Computed values

Calculations on TaMo3S5Te3 (space group Pm) (ε_biax = -3.6% in the (001) plane, all other strains zero) with optB88-vdW yield a computed band-gap energy of 0.00 eV.
With PBEsol, we obtain for Pb2TiMnO6 (space group Fm-3m) (remark: not the ground state) a cell volume per atom of 11.5 Å³ per atom.